Calculated properties

Q: What does PBEsol give for an Al-for-Sn substitution (Al_Sn) in orthorhombic Sn2In2Sr3 (Immm) (on 1 of 10 sublattice sites) (remark: doubtful: it relaxed to a cell whose proportions differ from the given one's by over 8%)?
A: The near-Fermi-level density of states (DOS, window half-width ≈ 0.4 eV) is 0.396 states/eV per atom.

Task: estimate the HSE06 result for a neutral B interstitial (B_i) in tetragonal CuRh2Nb (P4/mmm) (32-site supercell).
Answer: near-Fermi-level density of states (DOS, window half-width ≈ 0.4 eV) 0.429 states/eV per atom

Q: What does PBEsol give for hexagonal Pt2Si3 (P63/mmc)?
A: The near-Fermi-level density of states (DOS, window half-width ≈ 0.4 eV) is 0.267 states/eV per atom.

Task: estimate the HSE06+D3(BJ) result for a neutral Hf vacancy defect (Va_Hf) (site 3 of 4) in trigonal VHf4S9Te (P3m1) (45-site supercell).
Answer: near-Fermi-level density of states (DOS, window half-width ≈ 0.4 eV) 0.070 states/eV per atom, spin polarisation of the electronic states near the Fermi level 49.50 %, total spin magnetic moment of the cell 4.24 μ_B and maximum spin magnetic moment on a single atom 1.713 μ_B

Task: estimate the HSE12 result for a Na-for-Sn substitution (Na_Sn) in D019 SnTi3 (P63/mmc) (on 1 of 6 sublattice sites).
Answer: near-Fermi-level density of states (DOS, window half-width ≈ 0.4 eV) 0.549 states/eV per atom

Q: What does PBEsol give for a neutral Ag vacancy (10-fold site) in Ca5Ag3 (Fmmm) (32-atom cell)?
A: The near-Fermi-level density of states (DOS, window half-width ≈ 0.4 eV) is 0.726 states/eV per atom.

Task: estimate the MS-PBEl result for a neutral Se vacancy (site 3 of 3) in Nb2W2S5Se3 (Cm) (24-atom cell).
Answer: near-Fermi-level density of states (DOS, window half-width ≈ 0.4 eV) 0.439 states/eV per atom

Q: What does r2SCAN+rVV10 give for a Nb-for-Ta substitution (Nb_Ta) in monoclinic PtTaSe3Te (Cm) (Nb doping level: 25%)?
A: The near-Fermi-level density of states (DOS, window half-width ≈ 0.4 eV) is 0.460 states/eV per atom.

Task: estimate the PBEsol result for an Ag-for-Ni substitution (Ag_Ni) (site 1 of 5) in tetragonal Ni14CrNb (P4/mmm) (on 1 of 28 sublattice sites).
Answer: near-Fermi-level density of states (DOS, window half-width ≈ 0.4 eV) 1.394 states/eV per atom, spin polarisation of the electronic states near the Fermi level -13.20 %, total spin magnetic moment of the cell 6.421 μ_B and maximum spin magnetic moment on a single atom 0.796 μ_B

Task: estimate the PBEsol result for a neutral Na vacancy in NaCu4S4 (P-3m1) (36-atom cell).
Answer: near-Fermi-level density of states (DOS, window half-width ≈ 0.4 eV) 0.305 states/eV per atom

Task: estimate the r2SCAN+SOC result for a neutral O interstitial (O_i) in tetragonal Ga2InBa5 (I4/mcm) (32-site supercell).
Answer: near-Fermi-level density of states (DOS, window half-width ≈ 0.4 eV) 0.933 states/eV per atom

Task: estimate the optB88-vdW result for a Cd-for-Al substitution (Cd_Al) in tetragonal AlYGe (I4/mmm) (on 1 of 10 sublattice sites).
Answer: near-Fermi-level density of states (DOS, window half-width ≈ 0.4 eV) 0.408 states/eV per atom

Task: estimate the HSE06 result for hexagonal Ga2Pd4ZrSc (P-6m2).
Answer: near-Fermi-level density of states (DOS, window half-width ≈ 0.4 eV) 0.471 states/eV per atom

Task: estimate the HISS result for Mn3Re3Cd2Ge4 (Cmmm).
Answer: near-Fermi-level density of states (DOS, window half-width ≈ 0.4 eV) 0.370 states/eV per atom, spin polarisation of the electronic states near the Fermi level -38.12 % and maximum spin magnetic moment on a single atom 4.153 μ_B

Task: estimate the BEEF-vdW result for a Pt-for-Rh substitution (Pt_Rh) in tetragonal AlZn2Rh4Hf (P4/mmm) (on 1 of 16 sublattice sites).
Answer: near-Fermi-level density of states (DOS, window half-width ≈ 0.4 eV) 0.230 states/eV per atom

Task: estimate the PBEsol result for an Al-for-Ni substitution (Al_Ni) in tetragonal NiRhLaSi2 (I-4m2) (on 1 of 5 sublattice sites).
Answer: near-Fermi-level density of states (DOS, window half-width ≈ 0.4 eV) 0.693 states/eV per atom